DFT results

the reaction SiCl4* → SiCl3* + Cl* on Si-terminated C54-TiSi2(111) precovered with 8.8 Si per nm², 1.36 nm² cell | rev-vdW-DF2 (remark: this method missed its lab check on clean surfaces' barriers; DFT didn't follow the whole path) | activation energy from the adsorbed reactant: 0.63 eV | reverse activation barrier from the separately adsorbed products: 1.25 eV | apparent activation energy relative to the gas-phase reactant: 0.24 eV
amorphous oxide with a metal composition of In:Ga:Zn = 1:3:2, O atom (bonded to 2 Ga and 1 Zn; 3.31 Å from the defect) at interstitial H (charge +1; as a hydroxyl; nearest metals Zn at 2.4 Å, Zn at 2.5 Å, In at 2.6 Å, Ga at 2.6 Å and In at 2.7 Å) | HSE06 on r2SCAN geometries (remark: such values missed their lab check; a learned potential made the glass) | NQCC C_Q for ¹⁷O: 6.05 MHz
cubic InP [F-43m, cubic], Be atom occupying an In lattice site (BeIn) | HSE06 + a hydrogenic model with r2SCAN's band mass (remark: not checked against measurements) | E(-1/0) - E_VBM: 0.04 eV | E_CBM - E(-1/0): 1.37 eV [measured: InP (F-43m): defect level above the valence band 41 meV (for Be, shallow acceptor), defect level above the valence band 41 meV (for Be, acceptor, cation site, photoluminescence)]
monoclinic Ga₂O₃, Ag atom occupying a Ga lattice site (AgGa), 6-coordinate Ga site, mean Ga–O bond length 2.00 Å, spin-only moments 0 μB (charge +2) and 1 μB (charge +1) | HSE06 | configuration-coordinate difference ΔQ between the q = +2 and q = +1 equilibrium geometries: 1.90 amu^½ Å | maximum atomic displacement between charge states +2 and +1: 0.21 Å
cubic GaSb [F-43m, cubic], (111) coherent twin boundary, twin of rotation type, equibiaxial in-plane tensile strain of 2% | r²SCAN (remark: not checked against measurements) | fault energy per unit area: 29.5 mJ/m²
polar orthorhombic HfO₂ (space group 29) with a cation-site Ti fraction of 6.25%, 0 GPa, Hf₃₀Ti₂O₆₄ quasirandom supercell, single configuration | PBEsol | tr(ε^S)/3 (static, relative): 24.5 | εa at fixed strain (static, long axis): 21.7 | static dielectric tensor component ε22 at constant strain: 27.3 | static dielectric constant along the polar c axis at fixed strain: 24.4
OH-terminated amorphous SiO₂ (4.1 OH nm⁻²), reaction [C5H9O2]* + Ru(tmm)(CO)3 → [C5H9O2]Ru(tmm)(CO)2* + CO (Ru(tmm)(CO)3 = tricarbonyl(trimethylenemethane)ruthenium) at a full inhibitor layer of pivalic acid (bound by tBuCOOH + OH* → C5H9O2* + H2O; 2.8 per nm²), less one molecule per cell,, 1.45 nm² surface unit cell | r2SCAN+rVV10 (remark: an unconfirmed saddle; one patch of a glass that a learned potential made; the slab has a lower form) | net Bader charge of the reacting O atom at the TS: -1.24 e | net Bader charge of the reacting Ru atom at the TS: 0.87 e | net Bader charge of the reacting C atom at the TS: 1.16 e
tetragonal HfSiO₄ [I4₁/amd, tetragonal], Ge atom occupying a Hf lattice site (GeHf), charge -2, atom: Si with 4 O at 1.60 to 1.64 Å, 3.0 Å from the defect | r²SCAN | net Bader charge on Si in the ground state: 3.22 e | change in Si Bader charge relative to the perfect crystal: 0.01 e